harmonic transition-state theory on RPBE//rev-vdW-DF2 run on reaction Ru(chd)(CO)3* → Ru(chd)(CO)2* + CO* on Ru(0001) precovered with 7.5 O per nm², 1.59 nm² cell, chd: 1,3-cyclohexadiene (remark: may be too fast, as any rise to the separated fragments isn't counted) finished: log10(kf/s⁻¹) at 200 °C = 7.9, log10(kf/s⁻¹) at 300 °C = 8.8, log10(kf/s⁻¹) at 400 °C = 9.4, base-10 logarithm of the reaction probability per incident gas molecule at 300 °C, if not blocked by the layer = -12.0